compound, space group, method, result
CuSrAs2O7, P21/c, r²SCAN, electron m* at 11° relative to the c axis 16 m₀
CrCdO3, P-1, r2SCAN+U, electron effective mass at 7° from [1−1−1] 2.0 m₀; electron effective mass at 14° from [101] 3.1 m₀; electron effective mass at 20° from the normal to the ac plane 10 m₀
RhS2H, R3m, r2SCAN+rVV10, effective mass of electrons in the (001) plane 0.52 m₀; electron effective mass along c 0.51 m₀
ordered Ga0.5Al0.5F3, R-3, r²SCAN, effective mass of electrons in the (001) plane 0.61 m₀; electron effective mass along c 0.56 m₀
Rb4SiSe4, P42/nmc, r2SCAN+rVV10, effective mass of electrons in the (001) plane 0.34 m₀; electron effective mass along c 0.38 m₀
C15H13KN2OS2, P-1, r2SCAN+rVV10, electron effective mass at 11° from [1−10] 2.2 m₀; electron effective mass m_e* at 13° from a 8.0 m₀
TiSr2O3F2, P4/nmm, r²SCAN, effective mass of electrons in the (001) plane 0.62 m₀
Na3TlTe2O6, P-3, r²SCAN, effective mass of electrons in the (001) plane 0.75 m₀; electron effective mass along c 7.9 m₀
CaPb2I6, R-3m, r2SCAN+rVV10, effective mass of electrons in the (001) plane 0.28 m₀; electron effective mass along c 11 m₀
Lu2RaF8, C2/m, r²SCAN, electron mass 26° off the ab-plane normal 0.52 m₀; electron mass transverse to that direction 0.54 m₀
C18H14O2S2, P-1, r2SCAN+rVV10, electron effective mass at 15° from the normal to the ac plane 0.66 m₀; m_e* at 6° from the (100) plane normal 2.9 m₀; electron m* at 12° relative to the c axis 11 m₀
Cr3CsSe3, P63/m, r²SCAN, effective mass of electrons in the (001) plane 6.4 m₀; electron effective mass along c 0.42 m₀
CsPmSe2O8, P-3, r²SCAN, effective mass of electrons in the (001) plane 0.60 m₀; electron effective mass along c 0.70 m₀
C14H9BrO3S, P21, r2SCAN+rVV10, conduction-band effective mass along b 22 m₀; m_e* at 29° from the (100) plane normal 22 m₀; electron effective mass at 15° from [10−1] 25 m₀
CaBr2·6H2O, P321, r2SCAN+rVV10, effective mass of electrons in the (001) plane 0.42 m₀; electron effective mass along c 0.43 m₀
PuNiNa2O6, P21/c, r2SCAN+U, electron effective mass m_e* at 12° from a 6.0 m₀; conduction-band effective mass along b 7.0 m₀; electron mass 12° off the ab-plane normal 8.2 m₀
AmBr2F, Cm, r2SCAN+rVV10, conduction-band effective mass along b 9.0 m₀; electron effective mass perpendicular to the ab plane 24 m₀; electron effective mass along the a axis 44 m₀
Nb3O7F, Cmmm, r²SCAN, electron effective mass along the a axis 0.26 m₀; electron effective mass along c 0.68 m₀
VNp2Cl8, C2/m, r2SCAN+U+rVV10, conduction-band effective mass along b 17 m₀
LaScP2O8, P-3m1, r²SCAN, effective mass of electrons in the (001) plane 2.7 m₀; electron effective mass along c 3.8 m₀
Sn2Ca2S5, Cmc21, r2SCAN+rVV10, electron effective mass along the a axis 0.22 m₀; electron effective mass along c 0.79 m₀; conduction-band effective mass along b 12 m₀
C8H16Mn3N6O16, P-1, r2SCAN+U+rVV10, electron effective mass at 17° from [10−1] 4.8 m₀; electron effective mass at 13° from [101] 8.4 m₀; electron effective mass at 5° from the b axis 31 m₀
C4H6N2OS, P212121, r2SCAN+rVV10, electron effective mass along the a axis 2.7 m₀; conduction-band effective mass along b 6.2 m₀; electron effective mass along c 13 m₀
TbCe3Rb4S8, R-3m, r2SCAN+rVV10, effective mass of electrons in the (001) plane 1.1 m₀; electron effective mass along c 1.0 m₀
Cs2PoI4, I4/mmm, r2SCAN+rVV10, effective mass of electrons in the (001) plane 0.38 m₀; electron effective mass along c 18 m₀
BaTiP2O8, P-3m1, r²SCAN, effective mass of electrons in the (001) plane 1.1 m₀; electron effective mass along c 20 m₀
Ti3TeS8, R-3m, r2SCAN+rVV10, effective mass of electrons in the (001) plane 0.55 m₀; electron effective mass along c 2.4 m₀
La3NaGeS7, P63, r²SCAN, effective mass of electrons in the (001) plane 2.0 m₀; electron effective mass along c 0.70 m₀
CaAg2TlCl8, P2/m, r2SCAN+rVV10, conduction-band effective mass along b 0.93 m₀; effective electron mass m*_e (∥ [101]) 16 m₀
ZrLi2Rb2S4, C2/m, r²SCAN, conduction-band effective mass along b 0.31 m₀; electron effective mass along c 0.88 m₀
NaBiSn2Br8, P2/m, r2SCAN+rVV10, effective electron mass m*_e (∥ [101]) 0.22 m₀; electron effective mass at 5° from [10−1] 2.8 m₀; conduction-band effective mass along b 4.0 m₀
GaIn2I8, C2/m, r2SCAN+rVV10, electron effective mass at 3° from [101] 1.6 m₀; conduction-band effective mass along b 2.8 m₀; electron m* at 28° relative to the c axis 11 m₀